Simulation summary

With PBE0-D3(BJ)/SMD//B3LYP-D4, we obtain for the aqueous cleavage of the Si-Si bond of SiH2-SiH2 in the ring SiH2(SiH2)3 (a cluster model of amorphous silicon) by F⁻ (3 extra explicit H2O, [etchant] = 1 M, associative pathway) (remark: this method missed its lab check; the change with temperature is unreliable) a log₁₀(k_TST/s⁻¹) per bond (80 °C, [etchant] = 1 M) of 3.2.

Calculations on the reaction O-H* + O-Hf(NEtMe)3* → (O)2Hf(NEtMe)2* + HNEtMe (later ligand exchange; following O-H* + Hf(NEtMe)4 → O-Hf(NEtMe)3* + HNEtMe; the grafted Hf is bonded to one O and one OH of the surface) on hydroxylated α-cristobalite SiO2(101) with 4.9 single silanols per nm² (lateral cell area of 1.63 nm²) with RPBE//r²SCAN+rVV10 (remark: r2SCAN+rVV10 missed its lab check on barriers) yield an activation barrier relative to an intermediate of 0.01 eV, a reverse barrier from the adsorbed products of 0.29 eV and a ΔE‡_overall, largest rise from any state to a subsequent one, desorption step included of 0.08 eV.

With rev-vdW-DF2, we obtain for S-site Sb in free-standing 2H-MoS2 single layer (remark: a lower bound, as the guest's own compounds aren't counted; not checked against measurements) a Mo-rich formation energy for charge state q = 0, with antimony supplied from solid Sb of 1.09 eV and a S-rich formation energy for charge state q = 0, with antimony supplied from solid Sb of 2.43 eV.

With RPBE, we obtain for Ni_6 supported on bare W2N(001) with the tetragonal β-Mo2N structure (prior to any reaction with the substrate) (remark: the same calculation in r2SCAN+rVV10 missed its lab check; rests on an intact structure that is metastable against reacting with the surface; the surface is metastable, as it has a lower form; the flat form isn't level) an energy of the heaped or upright form less the flat-lying form of 1.89 eV.